{"compound": "isolated neutral Os–Ir atom pair", "system": "spin-polarized (unrestricted), lowest state found", "method": "scalar-relativistic MP2", "remark": "unlike r2SCAN's", "net number of unpaired spins at a separation of 1.2 Å": 1, "net number of unpaired spins at a separation of 1.8 Å": 1}